According to r2SCAN+rVV10, initially bare anatase TiO2(001), after adsorbing 1.6 HF per nm² (1.28 nm² cell) (remark: a rebuilt layer, which a real surface needn't reach; from a provisional projection; the starting surface has a lower form) has a mean ICOHP for F-Ti pairs where the added F binds to 1 Ti of -5.39 eV and an ICOBI-derived mean bond order of F–Ti bonds formed by added F having 1 Ti in the first coordination shell of 0.75.